Simulation summary

HSE06 run on rutile SnO2, cobalt-for-tin substitution (Co_Sn), charge 0, spin 1/2, about D2h symmetry, nucleus: Sn with 6 O at 2.05 to 2.08 Å, 3.15 Å from the atom with the most spin, mean of 2 alike (remark: the isotropic part lacks core polarization) finished: smallest-magnitude principal value of the ¹¹⁹Sn hyperfine tensor = -19.3 MHz, intermediate-magnitude principal value of the ¹¹⁹Sn hyperfine tensor = -20.8 MHz, A(¹¹⁹Sn) principal value (largest in magnitude) = -23.7 MHz
HSE06 run on C [Fd-3m, cubic], tin–vacancy defect pair (Sn_C–V_C), charge 0, spin 1, about D3d symmetry, nucleus: Sn with 6 C at 2.09 Å, part of the defect, 2.09 Å from the atom with the most spin (remark: the isotropic part lacks core polarization) finished: smallest-magnitude principal value of the ¹¹⁹Sn hyperfine tensor = 1070 MHz, intermediate-magnitude principal value of the ¹¹⁹Sn hyperfine tensor = 1123 MHz, A(¹¹⁹Sn) principal value (largest in magnitude) = 1123 MHz
HSE06 run on cubic Y2O3 [Ia-3, cubic], tin-for-yttrium substitution (Sn_Y), charge 0, spin 1/2, on the Y site with 6 O at a mean 2.28 Å, about S6 symmetry, nucleus: Sn with 6 O at 2.27 to 2.28 Å, part of the defect and with the most spin (remark: this charge is never the stable one; the isotropic part lacks core polarization) finished: smallest-magnitude principal value of the ¹¹⁹Sn hyperfine tensor = -23358 MHz, intermediate-magnitude principal value of the ¹¹⁹Sn hyperfine tensor = -23358 MHz, A(¹¹⁹Sn) principal value (largest in magnitude) = -23381 MHz
HSE06 run on β-Ga2O3 [C2/m, monoclinic], carbon–tin defect pair (C_O–Sn_Ga), charge 0, spin 1/2, on the Ga site with 6 O at a mean 2.00 Å and the O site with 3 Ga at a mean 1.87 Å, about Cs symmetry, nucleus: Sn with 1 C at 2.01 Å and 5 O at 2.05 to 2.18 Å, part of the defect, 2.01 Å from the atom with the most spin (remark: this charge is never the stable one; the isotropic part lacks core polarization) finished: smallest-magnitude principal value of the ¹¹⁹Sn hyperfine tensor = 655 MHz, intermediate-magnitude principal value of the ¹¹⁹Sn hyperfine tensor = 712 MHz, A(¹¹⁹Sn) principal value (largest in magnitude) = 726 MHz